rev-vdW-DF2 run on MoO₂Br₂ on O/Mo(110) at an O precoverage of 8.0 atoms/nm², 1.12 nm² cell (remark: the layer rearranges into a higher form than its reference, and a lower one may exist; it may split as it lands) finished: shortest molybdenum-molybdenum bond from adsorbate to surface = 2.52 Å, d_min(Br–Mo), adsorbate Br to surface Mo = 2.78 Å, d_min(O–Mo), adsorbate O to surface Mo = 2.05 Å, longest Mo-Br bond length in the adsorbate = 2.64 Å, longest Mo-O bond length in the adsorbate = 2.14 Å